DFT results

Task: estimate the r2SCAN result for the (010) surface of Mo2N (space group Cmcm).
Answer: surface energy 2.94 J/m2

Task: estimate the r2SCAN result for the (310) YCu4Al8 surface (space group I4/mmm).
Answer: work function 4.24 eV

Q: What does r2SCAN give for the (111) ZrCuSi surface (space group Pnma)?
A: The work function is 3.41 eV.

Task: estimate the r2SCAN result for K7La5H2O10 (space group C2/m).
Answer: bulk modulus B0 58 GPa

Task: estimate the r2SCAN result for Ta6In3C4 (space group P-6m2).
Answer: magnetization M 0.00 μB/atom

Q: What does r2SCAN give for La4Cu3RhO12 (space group P21/c)?
A: The volume per atom is 11.9 Å3/atom.

Q: What does r2SCAN give for Hf5TaC6 (space group C2/m)?
A: The volume per atom is 12.2 Å3/atom.

Task: estimate the r²SCAN+rVV10 result for the (103) surface of Cd2GeTe4 (space group I-4).
Answer: surface energy 0.50 J/m2